Simulation summary

Crystal  Space group  System  Method  Remark  Lowest-magnitude ⁵⁵Mn principal HFCC Aii [MHz]  Principal value of A(⁵⁵Mn) with the second-largest magnitude [MHz]  A(⁵⁵Mn) principal value of largest magnitude [MHz]  ⁵⁵Mn A_iso (core-polarisation contribution) [MHz]
wurtzite GaN  P63mc  Mn on Ga's site next to interstitial H, charge +1, spin 2, about Cs symmetry, nucleus: Mn with 4 N at 1.89 to 2.43 Å, 1 H at 1.94 Å and 2 Ga at 2.72 Å, part of the defect and with the most spin  DFT-HSE06  transition-metal guests' couplings missed their lab check; the orbital term is left out, and may be large  -0.17  8.40  67.5  -228